Simulation summary

Crystal, Space group, Functional, Result
AuSb₄, P2₁/c, r²SCAN+rVV10, states at the Fermi level 0.37 per eV per atom
Ba5In2Ge, I4/mcm, r2SCAN, "electrons per atom (filled shells, Ge 4s) 1.8; band centre from the Fermi level (filled shells, Ge 4s) -7.09 eV; electrons per atom (filled shells, Ge 4p) 4.2; band centre from the Fermi level (filled shells, Ge 4p) -0.86 eV"
C19H15N2P, P-1, HSE06, calculated least direct gap 3.74 eV; calculated band gap with spin-orbit coupling 3.70 eV
BiAuO₂, C2/m, r²SCAN+SOC, valence spin splitting 0.00 meV; valence spin splitting coefficient α 0.00 eV Å; conduction spin splitting 0.00 meV; conduction spin splitting coefficient α 0.00 eV Å